Computed values

According to optB88-vdW//rev-vdW-DF2, the decomposition of adsorbed Si3H8 to adsorbed SiH3SiHSiH3 and adsorbed H on silicon-terminated tetragonal MoSi2(112) with 16.9 extra silicon atoms preadsorbed per square nanometer (1.24 nm² surface supercell) (remark: not checked against measurements; the surface itself rearranges; the layer rearranges into a lower form than its reference; the layer has a lower arrangement that the search missed) has a ΔE_r (each adsorbed species calculated separately) of -1.37 eV.
According to CCSD(T)//ωB97X-D3(BJ), the dipolar dissociation (DD) channel e⁻ + InBr2I → I⁻ + [InBr2]⁺ + e⁻ (gas phase) (remark: not checked against measurements) has a thermochemical threshold E_th(0 K) of 7.44 eV.
According to r2SCAN+rVV10, single F adatom on a freestanding 1T-ZrSe2 monolayer (remark: depends on the cell's size; the same atoms are lower as another defect; such values missed their lab check) has a (1+/0) thermodynamic transition level above the valence band edge of -0.60 eV, a (1+/0) thermodynamic transition level below the conduction band edge of 1.44 eV and an absolute (+1/0) transition level (vacuum level = 0) of -6.59 eV.
At the LAK on r2SCAN geometries level, a Ga atom (bonded to 4 O at 1.76 to 1.87 Å) in Ga-Zn-O in the amorphous phase (Ga:Zn at. ratio 2:1) (melt-quench model no. 1, without defects) (remark: such values missed their lab check; a learned potential made the glass; the sign means little, as η is near 1) shows a ⁷¹Ga quadrupole coupling C_Q (eQV_zz/h) of -19.4 MHz.
At the r2SCAN level, an O atom (bonded to 1 In and 2 Ga; 3.60 Å from the defect) at interstitial H (charge +1; as a hydroxyl; nearest metals Ga at 2.4 Å, Ga at 2.5 Å, Ga at 2.6 Å, Ga at 2.6 Å and In at 2.7 Å) in In-Ga-Zn oxide (amorphous, 1:4:1 metal atomic ratio) (remark: such values missed their lab check; a learned potential made the glass) shows an electric quadrupole coupling constant C_Q of the O-17 nucleus of 3.96 MHz and an EFG tensor asymmetry of 0.59.
According to HSE06, the Al–Au complex (Al_Si–Au_Si) in diamond cubic Si (charge +1, spin 1/2, about Cs symmetry, nucleus: Si with 3 Si at 2.34 to 2.36 Å and 1 Al at 2.42 Å, 6.13 Å from the atom with the most spin) (remark: the isotropic part lacks core polarization) has a ²⁹Si isotropic hyperfine coupling constant of -16.3 MHz and an anisotropic ²⁹Si hyperfine constant b (A∥ = a + 2b) of -5.72 MHz.
At the rev-vdW-DF2 level, SiH2F surface species on a Mo3Si(110) slab with silicon termination (remark: this method missed its lab check) shows a formation energy E_f with respect to gaseous HF, SiH4 and H2 of -2.24 eV.
At the r2SCAN level, Ti at the Σ5 [001] symmetric tilt grain boundary with (310) boundary plane in fcc Al (taking the place of aluminum atoms, 0.99 solute atoms per square nanometre) (remark: the solute's site lies off the boundary plane) shows a minimum Ti-Al distance of 2.73 Å and an extra boundary-normal displacement of the grains compared with the clean boundary (positive = expansion) of 0.01 Å.
At the rev-vdW-DF2 level, the Cu monomer on monolayer MoS2 (no reaction with the surface) (remark: the same calculation in r2SCAN+rVV10 missed its lab check) shows an adsorption energy relative to the isolated gas-phase atom (positive = exothermic) of 1.40 eV.
According to PBE0-D3(BJ), the gas-phase reaction GaH2(NMe2) → GaH3 + MeN=CH2 (remark: not checked against measurements) has an enthalpy of activation at 298 K (one step) of 158.4 kJ/mol and a Δ‡S (one step, 298 K, 1 bar) of 4 J/(mol K).
At the transition-state theory on ωB97M-V//r2SCAN+rVV10 level, the reaction O-WF5* + Si2H6 → O-WHF4* + SiH2(SiH3)F (ligand swap with a co-reactant; following O-H* + WF6 → O-WF5* + HF; the grafted W is bonded to one O of the surface) on SiO2(101) surface (α-cristobalite) bearing 4.9 OH/nm² as single silanols (surface cell area 1.63 nm²) (remark: not checked against measurements) shows a lg(r/s⁻¹) per free surface site, gas → TS, 1 Torr, 100 °C of -10.2, a lg(r/s⁻¹) per free surface site, gas → TS, 1 Torr, 200 °C of -7.9, a lg(r/s⁻¹) per free surface site, gas → TS, 1 Torr, 300 °C of -6.4, a lg(r/s⁻¹) per free surface site, gas → TS, 1 Torr, 400 °C of -5.3, a log k (base 10, s⁻¹) referenced to the adsorbed state, T = 100 °C of -4.4 and a log k (base 10, s⁻¹) referenced to the adsorbed state, T = 200 °C of -1.1.
At the DD-PBE0 level, amorphous indium zinc oxide (In:Zn = 1:1 in atomic ratio) with interstitial fluorine (site where it relaxes to a fluoride ion in the -1 charge state, F coordinated to two Zn (2.04, 2.09 Å) and one In (2.16 Å), Fermi level at the CBM, referenced to ½F2) (remark: a learned potential made the glass; not checked against measurements; one site in one model; includes a lasting rearrangement of the glass) shows an energy of formation for charge state -1 of -3.27 eV.